crystal; case; functional; remark; shift in electron barrier height (positive if the EWF increases) [eV]
Y on Hf's site in a stack of monoclinic HfO2(010) between Mo(110) electrodes with 5.6 more O per nm²; 3.0 Å from the electrode's outer plane at interface 1, in the monoclinic HfO2, at a site bonded to 7 O, 9.4×10¹³ per cm²; DFT (PBEsol); "one site in one model; includes another atom's leaving its site; another form of the defect shifts it differently; only its sign was checked against measurements"; 0.04
oxygen interstitial in an platinum(111)/amorphous Al2O3/platinum(111) stack; 1.2 Å from the outermost electrode layer at interface 1, areal density 9.9×10¹³ cm⁻²; LAK; "one site in one model; run without spin; only its sign was checked against measurements"; 0.09
H on O's site in a stack of amorphous Al2O3 between TiN(001) electrodes with 5.2 more O per nm²; 1.8 Å from the electrode's outer plane at interface 1, at a site bonded to 2 Al + 1 Ti, 8.6×10¹³ per cm²; LAK; "one site in one model; only its sign was checked against measurements"; -0.12
O on N's site in a stack of monoclinic HfO2(010) between TiN(001) electrodes with 3.7 more O per nm²; electrode site coordinated to 6 Ti, 4.2 Å in from interface 1, density per area 9.4×10¹³ cm⁻²; DFT (PBEsol); "one site in one model; only its sign was checked against measurements"; 0.03
a Ti vacancy in a stack of orthorhombic Hf0.5Zr0.5O2 between TiN(111) electrodes with 5.6 more O per nm²; 2.3 Å inside the electrode from interface 1, at a site bonded to 6 N, 6.3×10¹³ per cm²; DFT (PBEsol); "one site in one model; the oxide holds a little charge at the Fermi level; only its sign was checked against measurements"; 0.01
Ta vacancy in a stack of amorphous HfO2 between TaN(001) electrodes with 4.8 more O per nm²; electrode termination layer at interface 1, bonded to 5 N and 1 O atoms, sheet density 8.0×10¹³/cm²; LAK; "one site in one model; includes a wider rearrangement of the stack; only its sign was checked against measurements"; 0.16
O_N in the TiN(001)/a-SiO2/TiN(001) stack with 1.7 excess O per nm²; electrode site coordinated to 6 Ti, 4.2 Å in from interface 2, density per area 8.6×10¹³ cm⁻²; DFT (r2SCAN); "one site in one model; only its sign was checked against measurements"; -0.02
interstitial N in a stack of monoclinic ZrO2(010) between TiN(001) electrodes with 5.5 extra O per nm²; 0.7 Å from the outermost electrode layer at interface 1, areal density 9.2×10¹³ cm⁻²; hybrid DFT (HSE06); "one site in one model; includes a wider rearrangement of the stack; another form of the defect shifts it differently; only its sign was checked against measurements"; 0.15
La_Al in a-Al2O3 between ruthenium electrodes with (0001) surfaces; N = 10.5×10¹³ cm⁻², 2.8 Å from the electrode's outermost plane at interface 1, site with 3 O and 2 Ru bonds; DFT (PBEsol); "one site in one model; the defect moves or rebonds away from this site; includes another atom's leaving its site; another form of the defect shifts it differently; only its sign was checked against measurements"; 0.00
nitrogen interstitial in an molybdenum(110)/amorphous Al2O3/molybdenum(110) stack; 1.3 Å from the outermost electrode layer at interface 1, areal density 8.9×10¹³ cm⁻²; DFT (r2SCAN); "one site in one model; only its sign was checked against measurements"; -0.08
interstitial N in a stack of monoclinic HfO2(010) sandwiched between Pt(111) electrodes; 1.2 Å from the outermost electrode layer at interface 1, areal density 9.4×10¹³ cm⁻²; DFT (PBEsol); "one site in one model; only its sign was checked against measurements"; 0.02
La on Hf's site in a stack of monoclinic HfO2(001) between TaC(001) electrodes; 2.6 Å from the electrode's outer plane at interface 1, at a site bonded to 1 C + 5 O, 7.5×10¹³ per cm²; DFT (r2SCAN); "one site in one model; includes another atom's leaving its site; another form of the defect shifts it differently; only its sign was checked against measurements"; 0.37
interstitial N in a Ti3AlC(001)/a-HfO2/Ti3AlC(001) stack; at interface 1, within the outer electrode plane, coverage 7.2×10¹³ cm⁻²; DFT (PBEsol); "one site in one model; the oxide holds a little charge at the Fermi level; only its sign was checked against measurements"; 0.03
oxygen vacancy in W(110)/a-HfO2/W(110) stack; N = 8.8×10¹³ cm⁻², 1.2 Å from the electrode's outermost plane at interface 1, site with 1 Hf and 3 W bonds; hybrid DFT (HSE06); "one site in one model; only its sign was checked against measurements"; 0.08
a W vacancy in a stack of orthorhombic Hf0.5Zr0.5O2 between W(001) electrodes; in the electrode's outer plane at interface 1, at a site bonded to 2 Hf + 8 W, 7.5×10¹³ per cm²; hybrid DFT (HSE06); "one site in one model; the defect moves or rebonds away from this site; only its sign was checked against measurements"; 0.29
interstitial O in a TaN(001)/a-Al2O3/TaN(001) stack; 1.9 Å from the outermost electrode layer at interface 1, areal density 8.0×10¹³ cm⁻²; LAK; "one site in one model; another form of the defect shifts it differently; only its sign was checked against measurements"; 0.59
oxygen interstitial in an platinum(111)/amorphous SiO2/platinum(111) stack; 1.0 Å from the outermost electrode layer at interface 2, areal density 9.9×10¹³ cm⁻²; LAK; "one site in one model; run without spin; only its sign was checked against measurements"; 0.12
an O vacancy in a stack of amorphous Ta2O5 between TiN(001) electrodes with 5.2 more O per nm²; 2.0 Å from the electrode's outer plane at interface 1, at a site bonded to 1 Ta + 1 Ti, 8.6×10¹³ per cm²; DFT (r2SCAN); "one site in one model; only its sign was checked against measurements"; -0.02
vacancy on an O site in an W(110)/a-Al2O3/W(110) stack enriched by 6.2 O atoms per square nanometre; interface 2, a-Al2O3 side, 3.6 Å from the electrode's surface plane, site bonded to 3 Al, 8.8×10¹³ /cm²; DFT (r2SCAN); "one site in one model; only metastable here; only its sign was checked against measurements"; -0.11
H_i in a stack of amorphous SiO2 between Ru(0001) electrodes at 1.1 excess O per square nanometre; located in the electrode at a distance of 3.2 Å from interface #2, areal concentration 10.5×10¹³ cm⁻²; hybrid DFT (HSE06); "one site in one model; run without spin; only its sign was checked against measurements"; 0.00
La_Hf in a-HfO2 between ruthenium electrodes with (0001) surfaces; N = 10.5×10¹³ cm⁻², 2.6 Å from the electrode's outermost plane at interface 1, site with 5 O and 3 Ru bonds; LAK; "one site in one model; includes a wider rearrangement of the stack; only its sign was checked against measurements"; 0.38
W vacancy in a stack of amorphous SiO2 between W(110) electrodes with 1.8 more O per nm²; electrode termination layer at interface 1, bonded to 2 O and 8 W atoms, sheet density 8.8×10¹³/cm²; LAK; "one site in one model; only its sign was checked against measurements"; 0.07
interstitial H in a stack of amorphous HfO2 and amorphous SiO2 between TiN(001) electrodes with 1.7 more O per nm²; 1.0 Å from the electrode's outer plane at interface 1 (with the amorphous HfO2), 8.6×10¹³ per cm²; LAK; "one site in one model; only its sign was checked against measurements"; -0.06